DFT results

crystal; space group; system; functional; remark; substitution energy E_sub [eV]
SnGe3S2Te2; Pm; Pb substituting for Ge (next to 1 S), 1 in 12; MS-PBEl; doubtful: it includes the strain energy of another functional's geometry; -0.5
Co₆CaAs₄; P6̄m2; Rh incorporated on the Co sublattice (Rh(Co)) (11-fold site), site fraction 1/18; HSE06; doubtful: the cell isn't fully relaxed; -1.4
MgCoCrS4; Imma; Bi substituting for S (next to 2 Co, 1 Cr and 1 Mg), 1 in 16; HSE06; -; 3.0
Zn₂Cd₂SSe₃; Amm2; P incorporated on the Se sublattice (P(Se)) (site 2 of 2), site fraction 1/12; HSE06; doubtful: it includes the strain energy of another functional's geometry; 2.7
AuRhNb₆; Pm3̄; Zr incorporated on the Nb sublattice (Zr(Nb)), site fraction 1/24; HSE06; -; -0.2
NaScBi2O6; R3; Sb substituting for Bi (site 1 of 2), 1 in 8; PET-OMat-S (machine-learned potential); -; -2.1
Zr₂Hf₃CN₄; I4/mmm; Ta incorporated on the Zr sublattice (Ta(Zr)), site fraction 1/10; HSE06; -; 1.6
Ba4N2F; R-3m; C substituting for N, 1 in 8; r²SCAN+rVV10; doubtful: it includes the strain energy of another functional's geometry; 3.2
NbTiC; R3m; Si incorporated on the C sublattice (Si(C)) (site 2 of 2), site fraction 1/8; HSE06; doubtful: it includes the strain energy of another functional's geometry; 3.1
KAg2AlF6; R-3; Cs substituting for K, 1 in 4; HSE06; doubtful: it includes the strain energy of another functional's geometry; 0.4
2H-Ag; -; Sn on a lattice site (Sn(Ag)), site fraction 1/36; r²SCAN-L; doubtful: it includes the strain energy of another functional's geometry; -0.1
Ga₄Au₃Sr₂Sb; C222; In incorporated on the Ga sublattice (In(Ga)) (site 1 of 3), site fraction 1/12; HSE06; doubtful: it includes the strain energy of another functional's geometry; 0.1